DFT-PBE gives YScSi2O7 [No. 5] ((001) plane strained biaxially by +2%) a maximum distance from Si to its first-shell neighbors of 1.658 Å and an out-of-plane strain normal to (001) of -2.064 %.